Computed values

According to HSE06 on r2SCAN+rVV10 geometries, silicon- and carbon-doped cubic rocksalt Al0.67Sc0.33N (8.33% of cation sites and 8.33% of anion sites, respectively) (no applied stress, one SQS realization with cell contents Al28Sc16Si4C4N44) (remark: not checked against measurements) has a VBO vs. wurtzite phase, anion-site alignment of 0.29 eV and a conduction band minimum relative to that of the wurtzite phase, anion-aligned of -0.60 eV.

At the r2SCAN ΔSCF on r2SCAN+rVV10 geometries level, a Si atom (in a molecule with no bond to the surface; bonded to N and 3 C; one of 2 alike) of intact adsorbed SiMe3(NHSiMe3) on silicon (100) surface (2×1) whose dimers each carry one hydrogen atom and one OH group, with all the groups on the same side of the row (adsorption density 0.85 nm⁻²) (remark: not checked against measurements; the surface is metastable, as it has a lower form) shows a Si 2p3/2 binding energy shift referenced to Si bonded to N and 3 C in gaseous SiMe3(NHSiMe3) of -0.81 eV, an initial-state part of the Si 2p3/2 shift (relative to Si bonded to N and 3 C in gaseous SiMe3(NHSiMe3)) of 0.28 eV and a final-state (screening) part of the Si 2p3/2 shift (relative to Si bonded to N and 3 C in gaseous SiMe3(NHSiMe3)) of -1.09 eV.

At the r2SCAN+rVV10 level, SrZrO3 (perovskite, 8 f.u.) with Ga-for-Zr substitution (×2) and O vacancy (×1) (lowest-energy arrangement found, fully relaxed cell, Amm2) (remark: not checked against measurements) shows a relative contribution of O orbitals to the VB edge of 0.97.

At the optB88-vdW//rev-vdW-DF2 level, AlH2(N(CH3)2) adsorbed on Al/Cu-terminated η2-CuAl(001) (axes b < c < a) (remark: the same calculation in rev-vdW-DF2 missed its lab check on binding energies) shows a harmonic-oscillator adsorption free energy at 10 Pa, 200 °C of -1.20 eV, a harmonic-oscillator adsorption free energy at 10 Pa, 300 °C of -0.92 eV and a harmonic-oscillator adsorption free energy at 10 Pa, 400 °C of -0.64 eV.

At the RPBE level, an ordered alloy formed by replacing 1 out of every 16 Mo atoms with Ga in molybdenum (Mo) (Im-3m) (Mo15Ga cell in Pm-3m, no net charge, uniaxial-stress tension in [100], other stress components zero) (remark: not checked against measurements; earlier instabilities weren't tested) shows an ideal tensile strength (first maximum of the true stress) of 22.3 GPa, an ε_eng at peak tensile stress of 12.5 % and an ideal tensile strength change (σ_alloy − σ_host)/σ_host of -18.6 %.

At the r2SCAN level, an O atom (neighbours Zn at 1.98 Å (which has 4 O), Ga at 2.01 Å (5 O), In at 2.14 Å (5 O), In at 2.37 Å (4 O); 2.31 Å from the defect) at an O vacancy with one H 4.0 Å away (charge -1; as H on metal; the missing O was bonded to 2 In and 2 Zn; the metals nearest to the vacant site are In at 1.3 Å, In at 1.7 Å, In at 2.8 Å, Zn at 3.8 Å and Ga at 3.8 Å) in amorphous multicomponent oxide with In, Ga and Zn cations in a mole ratio of 3:1:2 (remark: such values missed their lab check; a learned potential made the glass; metals trap two of the electrons, and in HSE06 such forms are almost never as stable as charge +1) shows a ¹⁷O NMR quadrupolar coupling parameter C_Q of -2.13 MHz and an EFG tensor asymmetry of 0.42.

At the rev-vdW-DF2 level, the H-transfer step from adsorbed CH2CCHCCH to the Ir(100) surface, CH2CCHCCH* → CHCCHCCH* + H* (remark: this method missed its lab check) shows a reaction barrier measured from the adsorbed reactant of 0.63 eV and an energy of the activated complex relative to the reactant in the gas phase of -5.18 eV.

At the HSE06+D3(BJ) level, interstitial H near the interface of amorphous SiO2 on monolayer MoS2 (0.4 Å into the monolayer MoS2 from interface 1, bonded to 1 O at charge +1, bonded to 1 H at charge -1) (remark: one site in one model; includes a wider rearrangement of the stack; the defect moves or rebonds away from this site; its depth differs with its charge; this method missed its lab check) shows an effective correlation energy U_eff at charge state 0 of -0.32 eV.

At the RPBE//rev-vdW-DF2 level, NH2* → NH* + H* on the Si-terminated Mo5Si3(110) surface (remark: not checked against measurements) shows a ΔE_rxn (species adsorbed separately) of -0.06 eV.

According to LDA on r2SCAN+rVV10 geometries, the Ru(0001)/w-Al0.67Sc0.33N(0001)/Ru(0001) junction in short circuit (8 cation planes thick, ordered alloy with zigzag chains of the rarer cation, hcp Ru strained to fit the film, abrupt single-domain model, with 1 N added for each outermost cation at its top interface, polarized toward the top interface) (remark: not checked against measurements; includes any change in the interface's reconstruction) has an uncorrected N incorporation energy at the stoichiometric interface, referenced to N2 at 0 K of -1.37 eV per N added.

According to LAK on r2SCAN geometries, an H atom (neighbours Ga at 1.57 Å (which has 3 O), In at 2.19 Å (5 O), In at 2.32 Å (5 O); nearest O at 2.40 and 2.58 Å) at an O vacancy holding one H (charge +1; as H on metal; the missing O was bonded to 2 In and 2 Ga; nearest metals In at 1.9 Å, Ga at 2.0 Å, In at 2.1 Å, Ga at 2.9 Å and Ga at 3.6 Å) in In-Ga-O in the amorphous phase (In:Ga at. ratio 2:1) (remark: such values missed their lab check, which had only other elements; a learned potential made the glass; includes a lasting rearrangement of the glass) has a ²H C_Q of 0.076 MHz and an EFG tensor asymmetry of 0.32.

At the DD-r2SCAN level, Hf on Si's site next to Mg on Si's site in beta-Si3N4 (P63/m) (net spin 0 μB at charge 0 and 1 μB at charge -1) (remark: such values missed their lab check) shows a Franck–Condon relaxation energy in charge state -1 after a vertical transition from charge state 0 of 3.80 eV.

At the RPBE on r2SCAN geometries level, Sb migration by the vacancy mechanism in IrSi (Pnma) (on Si's site, paired with a vacancy of Si, axes b < a < c) (remark: not checked against measurements; an upper bound; activation energies built on it missed their lab check) shows a migration barrier Em (∥ [010]) of 1.41 eV, an upper-bound activation energy for migration in three dimensions of 2.92 eV and a maximum saddle-point energy of the dopant-moving jumps, with the lowest dopant–vacancy pair as zero of 1.24 eV.

At the r2SCAN+rVV10//rev-vdW-DF2 level, the reaction cyclo[CH(SiI2)CHCHCHCH]* → (Cp)* + SiI2* on Si-terminated ZrSi2(021) (axes c < a < b) (remark: the same calculation in rev-vdW-DF2 missed its lab check; the barrier may be far too high, as the top wasn't joined to the reactant; no saddle, as the path falls straight to the products) shows a ΔE_max of the proposed path vs. adsorbed reactant of 0.40 eV.

At the HSE06-D3(BJ)//r2SCAN+rVV10 level, the reaction O-AlEt2* + N2H4 → O-AlEt(NHNH2)* + C2H6 (co-reactant's ligand exchange; following O-H* + AlEt3 → O-AlEt2* + C2H6; the grafted Al is bonded to one O and one OH of the surface) on α-cristobalite SiO2(101) surface with 4.9 single silanol groups/nm² (slab area 1.63 nm² per cell) (remark: not checked against measurements; includes a rearrangement of the surface) shows a reactant adsorption energy (negative if bound) of -1.22 eV.

According to optB86b-vdW, a bilayer of ZrSSe (S-Zr-Se from the bottom) sliding from AbC AcB to AbC BaC stacking (stacking sequence read from the bottom up, capital letters denote anions) (remark: not checked against measurements; sensitive to the choice of valence shells) has a layer–layer binding energy per unit area, AbC BaC stacked of 21.11 meV/Å², a sliding energy barrier from AbC BaC stacking of 14.12 meV per unit cell, an area-normalized sliding barrier from AbC BaC stacking of 1.186 meV/Å², a sliding energy barrier from AbC AcB stacking of 10.54 meV per unit cell and a maximum interlayer shear stress for sliding out of AbC BaC stacking of 263 MPa.

According to HSE06, an O vacancy with added Cl near the interface of monoclinic HfO2(001) on amorphous SiO2 (0.7 Å from interface 1, on the monoclinic HfO2 side) (remark: one site in one model; this method missed its lab check) has a Fermi-contact term A_iso for Hf-177, atom of highest spin density, q = 0 of 126.1 MHz.

According to transition-state theory on HSE06-D3(BJ)//r2SCAN+rVV10, the reaction O-AlMeCl* + H2O → O-AlCl(OH)* + CH4 (co-reactant's ligand exchange; following O-H* + AlMe2Cl → O-AlMeCl* + CH4; the grafted Al is bonded to two O and one OH of the surface) on monoclinic HfO2(001) bearing 7.6 bridging OH per nm² (hydroxylated) (slab area 1.06 nm² per cell) (remark: r2SCAN+rVV10 missed its lab check on barriers; the barrier may be largely the molecule's release from another site) has a log10 of the pseudo-first-order rate constant (s⁻¹) for reaction of a free site with the gas at 1 Torr and 200 °C of 0.9, a log10 of the pseudo-first-order rate constant (s⁻¹) for reaction of a free site with the gas at 1 Torr and 300 °C of 1.0, a log10 of the pseudo-first-order rate constant (s⁻¹) for reaction of a free site with the gas at 1 Torr and 400 °C of 1.2, a log10(kf/s⁻¹) at 100 °C starting from the adsorbed pre-reaction complex of -0.9, a log10(kf/s⁻¹) at 200 °C starting from the adsorbed pre-reaction complex of 2.0 and a log10(kf/s⁻¹) at 300 °C starting from the adsorbed pre-reaction complex of 3.9.

According to r2SCAN, a suspended (0001)-oriented film, 1.08 nm in thickness, of osmium (Os) (P6_3/mmc) (slab of 5 atomic layers, ordered F adlayer (7.7 atoms/nm²) on the top surface, 300 K, transport along [11-20]) (remark: not checked against measurements) has a ballistic conductance per unit width of 15.2 G₀/nm, a ballistic conductance normalised to cross-sectional area of 1.09 ×10¹⁵ S/m², a ballistic G/A as a fraction of the bulk value of 0.927, a (σ/τ)/(σ/τ)_bulk at equal constant τ of 0.670 and a ballistic conductance ratio G/G_clean (same crystallographic direction) of 0.693.

According to r2SCAN, N on O's site next to Zn on In's site in bixbyite In2O3 (Ia-3) (charge +4, C1 symmetry, atom: the defect's N, with 2 O and 1 Zn as neighbours) (remark: the defect has a further local mode, which wasn't calculated) has an Einstein frequency along the stiffest axis (all other atoms fixed) of 1057 cm⁻¹, a second-highest vibrational wavenumber from the single-atom partial Hessian (all other atoms frozen) of 1041 cm⁻¹ and an Einstein wavenumber along the softest principal axis (all other atoms fixed) of 216 cm⁻¹.

According to HSE06, a Si monovacancy near the interface between Si3N4 and Si(111) (4.6 Å from interface 1 into the Si, bonded to 4 Si atoms) (remark: one site in one model; one charge is only metastable; a nearby site is lower; a lower state of another sort isn't counted; not converged with the cell's size; this method missed its lab check) has a defect level (-1/-2) above EV of silicon of 1.30 eV, an E_CBM(Si) − ε(-1/-2) of -0.17 eV, a Fermi level above the amorphous Si3N4 VBM at which charge states -1 and -2 have equal formation energy of 2.75 eV and a trap depth below the conduction band of amorphous Si3N4, -1/-2 transition of 1.69 eV.

According to r2SCAN on r2SCAN+rVV10 geometries, the reaction Ge-Se + H2O → Ge-OH + H-Se of one molecule with one Ge-Se bond in GeSe2 in the amorphous state (single reaction site picked for a low TS: breaking bond 2.34 Å, first shell of attacked Ge 4 Se, first shell of leaving Se 2 Ge, angle at leaving atom 103°) (remark: not checked against measurements; a learned potential made the glass) has a ΔE(free molecule + empty glass → pre-reaction complex) of 0.20 eV.

According to LC-ωPBE-D3(BJ)/SMD//B3LYP-D4, the Si-N bond-breaking reaction in wet etching of silicon nitride by aqueous HF plus H3O⁺ (cluster model SiH(OH)2-NHSiH3) (explicit solvation by 3 extra waters, 1 molar etchant in preassociated form, associative channel) (remark: this method missed its lab check) has a Gibbs free energy of the reactant complex relative to the separated reactants at 25 °C of 14.8 kJ/mol.

At the r2SCAN+rVV10 level, N2 adsorbed on bare hexagonal La2O3(0001) (associative (non-dissociative) adsorption at 0.83 nm⁻²) shows an E_def(surface) of 0.00 eV, a deformation energy of the adsorbate of 0.00 eV, an interaction energy of adsorbate and substrate frozen in their adsorbed geometries of -0.21 eV, an Ec^nl contribution to E_ads of -0.09 eV, a ΔZPVE upon adsorption of 0.03 eV and a harmonic wavenumber of the highest-frequency adsorbate mode of 2426 cm⁻¹.